Calculated properties

film of cubic HfO2(110) on tetragonal CdZnTe2(112) [zincblende (110)] by r2SCAN+rVV10 with HSE06 band edges → ΔEv (HfO2 relative to CdZnTe2) -3.03 eV, ΔEc (HfO2 relative to CdZnTe2) 0.87 eV
P42/mnm CoF2(100) on R-3m CdCl2(0001) by r2SCAN+rVV10 with HSE06 band edges → ΔEv (CoF2 relative to CdCl2) 1.13 eV, ΔEc (CoF2 relative to CdCl2) 1.23 eV
film of rhombohedral MoS2(0001) on orthorhombic SrSi6N8(010) by r2SCAN+rVV10 with HSE06 band edges → ΔEv (MoS2 relative to SrSi6N8) 1.23 eV, ΔEc (MoS2 relative to SrSi6N8) -1.80 eV
film of rhombohedral BaSnF6(10-10) on cubic BeSe(100) by r2SCAN+rVV10 with HSE06 band edges → ΔEv (BaSnF6 relative to BeSe) -5.83 eV, ΔEc (BaSnF6 relative to BeSe) -1.41 eV
film of cubic CaF2(111) on trigonal BaMg2As2(0001) by r2SCAN+rVV10 with HSE06 band edges → ΔEv (CaF2 relative to BaMg2As2) -5.86 eV, ΔEc (CaF2 relative to BaMg2As2) 2.06 eV
film of rhombohedral BiFeO3(11-20) on cubic Cu3NbS4(110) by r2SCAN+rVV10 with HSE06 band edges → ΔEv (BiFeO3 relative to Cu3NbS4) -1.39 eV, ΔEc (BiFeO3 relative to Cu3NbS4) -0.59 eV
film of cubic Ag3PO4(110) on cubic InAs(110) by r2SCAN+rVV10 with HSE06 band edges → ΔEv (Ag3PO4 relative to InAs) -1.42 eV, ΔEc (Ag3PO4 relative to InAs) 0.06 eV
film of tetragonal AlInP2(112) [zincblende (110)] on cubic AlAs(110) by HSE06 (remark: not checked against measurements) → ΔEv (AlInP2 relative to AlAs) -0.09 eV, ΔEc (AlInP2 relative to AlAs) 0.11 eV